Simulation summary

With r2SCAN with spin–orbit coupling, we obtain for electron carriers in LaPt2B (No. 180) (remark: The undoped crystal's own electrons and holes change the coefficient by 10 μV/K or more up to 10²¹ per cm³ at 300 K, up to 10²¹ at 600 K and up to 10²¹ at 900 K, and the second set's often at heavier doping and lower temperature too. Those values hang on the overlap, and on giving electrons and holes the same relaxation time. r2SCAN can close a real gap. HSE06 gives these bands no gap) a 300 K Seebeck coefficient when doped to 1e+18 carriers per cubic centimeter of 0 μV/K, a 300 K Seebeck coefficient when doped to 1e+19 carriers per cubic centimeter of 0 μV/K, a 300 K Seebeck coefficient when doped to 1e+20 carriers per cubic centimeter of 0 μV/K and a 300 K Seebeck coefficient when doped to 1e+21 carriers per cubic centimeter of -1 μV/K.
Calculations on valence-band holes in LiBeBO3 (No. 2) with HSE06 with spin–orbit coupling (remark: The holes are so heavy that they may hop rather than move in bands, which the calculation assumes) yield a 300 K Seebeck coefficient when doped to 1e+18 carriers per cubic centimeter of 787 μV/K, a 300 K Seebeck coefficient when doped to 1e+19 carriers per cubic centimeter of 588 μV/K, a 300 K Seebeck coefficient when doped to 1e+20 carriers per cubic centimeter of 390 μV/K and a 300 K Seebeck coefficient when doped to 1e+21 carriers per cubic centimeter of 197 μV/K.